Simulation summary

r2SCAN+rVV10 run on Te3Zr (space group P2_1/m, no. 11) finished: modulus of rigidity (G) = 18.6 GPa, Young modulus = 47.0 GPa, Poisson's ratio (μ) = 0.26, crystallographic density D_x = 6.67 g/cc, K = 31.2 GPa, universal anisotropy index A^U = 2.2 [observed: density 6.97 g/cm³]
r2SCAN run on CNi2Ti4 (space group Fd-3m, no. 227) finished: modulus of rigidity (G) = 90.4 GPa, Young modulus = 233 GPa, Poisson's ratio (μ) = 0.29, crystallographic density D_x = 5.83 g/cc, K = 184 GPa, universal anisotropy index A^U = 0.01
r2SCAN run on Ge2Mn3Ni7 (space group I4/mmm, no. 139) finished: modulus of rigidity (G) = 75.3 GPa, Young modulus = 198 GPa, Poisson's ratio (μ) = 0.31, crystallographic density D_x = 8.46 g/cc, K = 174 GPa, universal anisotropy index A^U = 1.3
r2SCAN run on NSSc2 (space group R-3m, no. 166) finished: modulus of rigidity (G) = 105 GPa, Young modulus = 255 GPa, Poisson's ratio (μ) = 0.21, crystallographic density D_x = 3.94 g/cc, K = 147 GPa, universal anisotropy index A^U = 0.08
r2SCAN run on Li3O4Sb (space group P2/c, no. 13) finished: modulus of rigidity (G) = 64.1 GPa, Young modulus = 158 GPa, Poisson's ratio (μ) = 0.23, crystallographic density D_x = 4.55 g/cc, K = 96.4 GPa, universal anisotropy index A^U = 1.1
r2SCAN run on NbSV2 (space group Cmcm, no. 63) finished: modulus of rigidity (G) = 99.5 GPa, Young modulus = 258 GPa, Poisson's ratio (μ) = 0.30, crystallographic density D_x = 6.89 g/cc, K = 214 GPa, universal anisotropy index A^U = 0.11
r2SCAN run on Ni2W (space group Immm, no. 71) finished: modulus of rigidity (G) = 113 GPa, Young modulus = 297 GPa, Poisson's ratio (μ) = 0.32, crystallographic density D_x = 13.8 g/cc, K = 277 GPa, universal anisotropy index A^U = 1.4
r2SCAN run on K6O6Pa (space group R-3, no. 148) finished: modulus of rigidity (G) = 16.9 GPa, Young modulus = 41.7 GPa, Poisson's ratio (μ) = 0.23, crystallographic density D_x = 3.70 g/cc, K = 21.4 GPa, universal anisotropy index A^U = 3.0
r2SCAN run on Mg5PdZn2 (space group I4/mcm, no. 140) finished: modulus of rigidity (G) = 26.1 GPa, Young modulus = 68.1 GPa, Poisson's ratio (μ) = 0.30, crystallographic density D_x = 4.00 g/cc, K = 56.8 GPa, universal anisotropy index A^U = 0.81
r2SCAN+rVV10 run on CaCoSr (space group C2/m, no. 12) finished: modulus of rigidity (G) = 10.2 GPa, Young modulus = 25.9 GPa, Poisson's ratio (μ) = 0.27, crystallographic density D_x = 3.04 g/cc, K = 17.4 GPa, universal anisotropy index A^U = 3.9
r2SCAN run on MgPt2RhO6 (space group Cmmm) finished: modulus of rigidity (G) = 79.6 GPa, Young modulus = 212 GPa, Poisson's ratio (μ) = 0.33, crystallographic density D_x = 9.18 g/cc, K = 209 GPa, universal anisotropy index A^U = 0.82
r2SCAN run on CuPdZr2 (space group Amm2, no. 38) finished: modulus of rigidity (G) = 26.3 GPa, Young modulus = 74.2 GPa, Poisson's ratio (μ) = 0.41, crystallographic density D_x = 7.98 g/cc, K = 135 GPa, universal anisotropy index A^U = 20
r2SCAN run on Rh3Ti4V (space group I4/mmm, no. 139) finished: modulus of rigidity (G) = 70.7 GPa, Young modulus = 189 GPa, Poisson's ratio (μ) = 0.34, crystallographic density D_x = 7.85 g/cc, K = 195 GPa, universal anisotropy index A^U = 0.36
r2SCAN+rVV10 run on Bi2GaMg3 (space group C2/m, no. 12) finished: modulus of rigidity (G) = 12.1 GPa, Young modulus = 33.3 GPa, Poisson's ratio (μ) = 0.38, crystallographic density D_x = 6.41 g/cc, K = 44.7 GPa, universal anisotropy index A^U = 3.1
r2SCAN run on CsF4IO (space group Pnma, no. 62) finished: modulus of rigidity (G) = 6.4 GPa, Young modulus = 16.5 GPa, Poisson's ratio (μ) = 0.30, crystallographic density D_x = 4.06 g/cc, K = 13.1 GPa, universal anisotropy index A^U = 0.68
r2SCAN+U run on CaMnO6Sb (space group P-31c, no. 163) finished: modulus of rigidity (G) = 46.4 GPa, Young modulus = 122 GPa, Poisson's ratio (μ) = 0.32, crystallographic density D_x = 4.62 g/cc, K = 98.7 GPa, universal anisotropy index A^U = 0.72
r2SCAN+U run on MoO12P4 (space group C2/c, no. 15) finished: modulus of rigidity (G) = 28.7 GPa, Young modulus = 70.0 GPa, Poisson's ratio (μ) = 0.22, crystallographic density D_x = 3.13 g/cc, K = 35.2 GPa, universal anisotropy index A^U = 2.6 [observed: MoO12P4 (phase not stated): density 3.28 g/cm³ (powder, 273 K)]
r2SCAN run on B2CaNRh2 (space group I4/mmm, no. 139) finished: modulus of rigidity (G) = 71.9 GPa, Young modulus = 192 GPa, Poisson's ratio (μ) = 0.34, crystallographic density D_x = 6.47 g/cc, K = 196 GPa, universal anisotropy index A^U = 1.0
r2SCAN run on CaMg3Ni8 (space group R3m) finished: modulus of rigidity (G) = 61.5 GPa, Young modulus = 159 GPa, Poisson's ratio (μ) = 0.29, crystallographic density D_x = 6.02 g/cc, K = 125 GPa, universal anisotropy index A^U = 0.18
r2SCAN+U run on Ba2LaMoO6 (space group C2/m, no. 12) finished: modulus of rigidity (G) = 41.4 GPa, Young modulus = 112 GPa, Poisson's ratio (μ) = 0.35, crystallographic density D_x = 6.29 g/cc, K = 127 GPa, universal anisotropy index A^U = 1.1
r2SCAN run on HfTi2 (space group P6/mmm) finished: modulus of rigidity (G) = 64.5 GPa, Young modulus = 161 GPa, Poisson's ratio (μ) = 0.24, crystallographic density D_x = 7.93 g/cc, K = 104 GPa, universal anisotropy index A^U = 0.13
r2SCAN run on Ba10Ge7O3 (space group P-6m2) finished: modulus of rigidity (G) = 23.1 GPa, Young modulus = 58.0 GPa, Poisson's ratio (μ) = 0.25, crystallographic density D_x = 5.21 g/cc, K = 38.6 GPa, universal anisotropy index A^U = 0.13
r2SCAN run on CFeGe2MnY2 (space group Cm, no. 8) finished: modulus of rigidity (G) = 62.7 GPa, Young modulus = 155 GPa, Poisson's ratio (μ) = 0.24, crystallographic density D_x = 6.26 g/cc, K = 96.5 GPa, universal anisotropy index A^U = 0.75
r2SCAN run on Ba4O10Zr3 (space group I4/mmm, no. 139) finished: modulus of rigidity (G) = 77.0 GPa, Young modulus = 195 GPa, Poisson's ratio (μ) = 0.26, crystallographic density D_x = 6.10 g/cc, K = 138 GPa, universal anisotropy index A^U = 0.20